Q: What does r2SCAN give for Mg26O27Ti (space group Fm-3m) (remark: the magnetic order is undecided)?
A: The net magnetization is 0.04 Bohr magnetons per atom.

Q: What does r2SCAN give for ReTcV6 (space group I4/mmm)?
A: The ΔE_f is -0.29 eV atom⁻¹.

Task: estimate the r2SCAN with the RPA's correction result for Au2ErTm (space group Fm-3m).
Answer: RPA-corrected mean E_vac for a set of vacancies 1.36 eV

Q: What does r2SCAN+rVV10 give for I2Mg2Se2Sn (space group R-3m)?
A: The mass per unit volume is 4.88 g/cm³, the decomposition energy (negative if stable) is 49 meV atom⁻¹ and the crystal binding energy relative to isolated atoms is 3.23 eV atom⁻¹.

Q: What does r2SCAN+rVV10 give for SeSiTe (space group I2_12_12_1)?
A: The net magnetization is 0.00 Bohr magnetons per atom.

Q: What does r2SCAN+rVV10 give for KO6ThTiY (space group P4/nmm)?
A: The bulk modulus B is 128 GPa.

Task: estimate the r2SCAN result for Ru2Ir2Si3P (space group P21/c).
Answer: net magnetization 0.00 Bohr magnetons per atom

Q: What does HSE06 give for Gd4O4Se5V3 (space group R-3m)?
A: The calculated direct gap E_g^dir is 2.74 eV and the calculated band gap including spin-orbit coupling is 2.58 eV.